DFT results

When Ag3GaLa4 in Amm2 is calculated with r²SCAN, the mass per unit volume is 6.92 g/cm³, the decomposition energy (negative if stable) is 29 meV per atom, the E_coh per atom is 3.74 eV per atom and the electronic density of states at the Fermi level N(EF) is 0.71 per eV per atom.
When Ge6Rh7Zr4 in Im-3m is calculated with r²SCAN, the mass per unit volume is 9.31 g/cm³, the decomposition energy (negative if stable) is -31 meV per atom, the E_coh per atom is 5.85 eV per atom and the electronic density of states at the Fermi level N(EF) is 0.31 per eV per atom.
We ran r²SCAN on Mn2O8Ti3 in P4_332 and found that its mass per unit volume is 4.11 g/cm³, its decomposition energy (negative if stable) is 18 meV per atom and its E_coh per atom is 6.25 eV per atom.
When ErPRh in Pnma is calculated with r²SCAN, the mass per unit volume is 10.02 g/cm³, the decomposition energy (negative if stable) is 29 meV per atom and the electronic density of states at the Fermi level N(EF) is 0.56 per eV per atom.
We ran r2SCAN+rVV10 on rock-salt yttrium monoselenide in Fm-3m and found that its mass per unit volume is 5.90 g/cm³, its E_coh per atom is 5.56 eV per atom and its electronic density of states at the Fermi level N(EF) is 0.49 per eV per atom.
When cobalt(II) titanate in R32 is calculated with r²SCAN, the mass per unit volume is 5.04 g/cm³, the decomposition energy (negative if stable) is 49 meV per atom and the E_coh per atom is 6.01 eV per atom. In the lab, CoTiO3 (R-3) shows a density of 4.986 g/cm³ (X-ray).
When CaCrTeO6 in P312 is calculated with r2SCAN+rVV10, the mass per unit volume is 4.71 g/cm³, the decomposition energy (negative if stable) is 17 meV per atom and the E_coh per atom is 4.94 eV per atom.
When Hf2RbSe6 in Immm is calculated with r²SCAN, the mass per unit volume is 6.57 g/cm³, the decomposition energy (negative if stable) is 35 meV per atom, the E_coh per atom is 4.48 eV per atom and the electronic density of states at the Fermi level N(EF) is 0.07 per eV per atom.
We ran r²SCAN on Li2Nb4O11 in C2/c and found that its mass per unit volume is 4.54 g/cm³, its decomposition energy (negative if stable) is 47 meV per atom and its E_coh per atom is 6.33 eV per atom.
When K3Pr4Te8Tl in R-3m is calculated with r2SCAN+rVV10, the mass per unit volume is 5.30 g/cm³ and the decomposition energy (negative if stable) is 0 meV per atom.
When La2MgGa6 in P-3m1 is calculated with r²SCAN, the mass per unit volume is 6.28 g/cm³, the decomposition energy (negative if stable) is 41 meV per atom, the E_coh per atom is 3.54 eV per atom and the electronic density of states at the Fermi level N(EF) is 0.30 per eV per atom.
When chalcopyrite magnesium germanium arsenide is calculated with r²SCAN, the mass per unit volume is 4.16 g/cm³, the decomposition energy (negative if stable) is 7 meV per atom and the E_coh per atom is 3.18 eV per atom.
We ran r²SCAN on hcp Mg in P63/mmc and found that its mass per unit volume is 1.79 g/cm³, its decomposition energy (negative if stable) is -1 meV per atom, its E_coh per atom is 1.71 eV per atom and its electronic density of states at the Fermi level N(EF) is 0.37 per eV per atom. When it is measured, the density is 1.738 g/cm³ (hcp, 293 K) and the cohesive energy is 1.53 eV per atom (hcp, 0 K).
We ran r2SCAN+rVV10 on Ba3InIr in P2_1/c and found that its mass per unit volume is 6.35 g/cm³, its decomposition energy (negative if stable) is 65 meV per atom, its E_coh per atom is 3.70 eV per atom and its electronic density of states at the Fermi level N(EF) is 0.74 per eV per atom.
When anatase (titanium dioxide) is calculated with r²SCAN, the mass per unit volume is 3.88 g/cm³, the decomposition energy (negative if stable) is -151 meV per atom and the E_coh per atom is 6.78 eV per atom. Measurements on it find a density of 3.894 g/cm³ (anatase, 298 K, X-ray density from lattice parameters) and a cohesive energy of 6.5625 eV per atom (anatase, 0 K).
We ran r²SCAN on ScSi2Zr2 in P4/mbm and found that its mass per unit volume is 5.01 g/cm³, its decomposition energy (negative if stable) is 21 meV per atom, its E_coh per atom is 5.82 eV per atom and its electronic density of states at the Fermi level N(EF) is 0.66 per eV per atom.
When Mg2Pd5Bi in Pbam is calculated with r²SCAN, the mass per unit volume is 9.93 g/cm³, the decomposition energy (negative if stable) is -12 meV per atom, the E_coh per atom is 3.80 eV per atom and the electronic density of states at the Fermi level N(EF) is 0.39 per eV per atom.
We ran revTPSS on Mg3Si2 in P4/mbm and found that its mass per unit volume is 2.25 g/cm³ and its electronic density of states at the Fermi level N(EF) is 0.25 per eV per atom.
When beta-tetraphosphorus pentasulfide is calculated with r2SCAN+rVV10, the mass per unit volume is 2.28 g/cm³, the decomposition energy (negative if stable) is 17 meV per atom and the E_coh per atom is 3.47 eV per atom. When P4S5 (P21/m) is measured, the density is 2.26 g/cm³ (β, single crystal, X-ray density, X-ray diffraction).
When AsHgLiO4 in I-4 is calculated with r²SCAN, the mass per unit volume is 5.59 g/cm³, the decomposition energy (negative if stable) is 39 meV per atom and the E_coh per atom is 3.67 eV per atom.
When Cd7PbS8Se8Zn8 in P1 is calculated with r²SCAN, the mass per unit volume is 5.13 g/cm³, the decomposition energy (negative if stable) is 117 meV per atom and the E_coh per atom is 2.80 eV per atom.
We ran r2SCAN+rVV10 on HfO4Pb in I4_1/a and found that its mass per unit volume is 10.46 g/cm³, its decomposition energy (negative if stable) is 45 meV per atom and its E_coh per atom is 5.93 eV per atom.
When Ag3Mg9Sr in C2/m is calculated with r²SCAN, the mass per unit volume is 3.63 g/cm³, the decomposition energy (negative if stable) is 19 meV per atom, the E_coh per atom is 2.12 eV per atom and the electronic density of states at the Fermi level N(EF) is 0.46 per eV per atom.
When Ag2CdSSnTe3 in P1 is calculated with r2SCAN+rVV10, the mass per unit volume is 5.82 g/cm³, the decomposition energy (negative if stable) is 48 meV per atom and the E_coh per atom is 2.98 eV per atom.
We ran BEEF-vdW on La4Pd3Sn in Pmm2 and found that its mass per unit volume is 7.31 g/cm³, its decomposition energy (negative if stable) is 45 meV per atom and its electronic density of states at the Fermi level N(EF) is 0.86 per eV per atom.
We ran r²SCAN on Ga4Ti2Y in I4/mmm and found that its mass per unit volume is 6.22 g/cm³, its decomposition energy (negative if stable) is 24 meV per atom, its E_coh per atom is 4.16 eV per atom and its electronic density of states at the Fermi level N(EF) is 0.51 per eV per atom.
We ran r2SCAN+rVV10 on scandium disilicate in P2_1/m and found that its mass per unit volume is 3.51 g/cm³, its decomposition energy (negative if stable) is 60 meV per atom and its E_coh per atom is 6.88 eV per atom. Measurements on Sc2Si2O7 (C2/m) find a density of 3.39 g/cm³.
When Fe2Co2NiAl in P-3m1 is calculated with r²SCAN, the mass per unit volume is 7.54 g/cm³, the decomposition energy (negative if stable) is 74 meV per atom, the E_coh per atom is 4.80 eV per atom and the electronic density of states at the Fermi level N(EF) is 0.79 per eV per atom.
We ran r²SCAN on indium(III) chloride in Cmcm and found that its mass per unit volume is 3.09 g/cm³, its decomposition energy (negative if stable) is 96 meV per atom and its E_coh per atom is 2.88 eV per atom. In experiments on InCl3 (C2/m), the density is 3.46 g/cm³ (298 K) and the cohesive energy is 2.92 eV per atom (heats of formation).
We ran r2SCAN+rVV10 on Ag2CdSe3SiTe in Cm and found that its mass per unit volume is 5.64 g/cm³, its decomposition energy (negative if stable) is 62 meV per atom and its E_coh per atom is 3.23 eV per atom.
We ran r2SCAN+rVV10 on Ga2La in P6/mmm and found that its mass per unit volume is 6.52 g/cm³, its decomposition energy (negative if stable) is -71 meV per atom, its E_coh per atom is 4.26 eV per atom and its electronic density of states at the Fermi level N(EF) is 0.45 per eV per atom.
We ran r²SCAN on NbMoBN in Cmcm and found that its mass per unit volume is 8.44 g/cm³, its E_coh per atom is 6.67 eV per atom and its electronic density of states at the Fermi level N(EF) is 0.284 per eV per atom.